crystal, symmetry, system, theory, result
LiSrAs, Pnma, -, RPBE, adsorption energy of NH calculated with the RPBE functional 0.90 eV
MgHgIn4Se8, F-43m, -, DFT-HSE06, theoretical Eg 0.86 eV
TlAg15Mg8Ge8Se32, P-4, (100) surface, DFT-r2SCAN, surface energy per unit area 0.38 J m-2
TiCoGe(11-21) slab, P-62m, -, DFT-r2SCAN, surface energy per unit area 1.83 J m-2
CrVO4-type GaPO4, Cmcm, -, DFT-HSE06, net spin moment 0.00 μB per atom
TiNbHgB3, P-3m1, -, DFT-r2SCAN, V/N 11.6 Å3/atom
Zn14InGa3O20, P2/m, -, DFT-r2SCAN, shear elastic modulus 48 GPa; modulus of elasticity 132 GPa
Ni3B, Pnma, "(201) surface, no spin", DFT-r2SCAN, surface energy per unit area 2.58 J m-2
Ti4NbC4, I4/m, -, DFT-r2SCAN, shear elastic modulus 159 GPa; modulus of elasticity 384 GPa
SnSiSe4, I-4, -, DFT-r2SCAN, mass density 4.33 g/cm3; energy relative to competing phases 13 meV/atom; E_coh per atom 3.46 eV per atom
Ca2PbF6, P-6, -, r2SCAN+rVV10, ΔEf -3.69 eV per atom
LaNi2Zn3(10-10) slab, P6/mmm, -, DFT-r2SCAN, nitrogen adsorption energy calculated with the r²SCAN functional -1.49 eV
Al2MoO6(211) slab, P4_2/mnm, -, DFT-r2SCAN, surface energy per unit area 1.00 J m-2
B2TeO6, R-3, -, DFT-r2SCAN, energy relative to competing phases 35 meV/atom
Mo3C2, R-3c, dilute limit of Cu doping, DFT-r2SCAN, E_sol(Cu) 1.38 eV; copper solution energy E_sol at saturation 1.38 eV; ΔV per Cu atom -1.5 Å³; enthalpy of solution at saturation relative to that from the pure element 0.00 eV
Ni2Tl3, P-3m1, -, DFT-r2SCAN, ΔEf 0.23 eV per atom
Ba2O(O2), P4/nmm, -, DFT-r2SCAN, energy relative to competing phases 20 meV/atom
Cu15Si4(111) slab, I-43d, -, DFT-r2SCAN, "molecular CH4 adsorption energy (DFT, r2SCAN) -0.15 eV"
Rh7PdZn6Te, P4mm, -, DFT-r2SCAN, ΔEf -0.40 eV per atom
CaTc2Ge2, I4/mmm, -, DFT-r2SCAN, net spin moment 0.00 μB per atom
Ni9Si2As, P4/mmm, -, DFT-r2SCAN, ΔEf -0.33 eV per atom
TaNbN2(100) slab, Pmm2, -, DFT-r2SCAN, surface energy per unit area 3.29 J m-2
Ca2La3N4(201) slab, C2/m, -, DFT-r2SCAN, electron work function 2.59 eV
GeSi3O8, P3_221, -, DFT-r2SCAN, net spin moment 0.00 μB per atom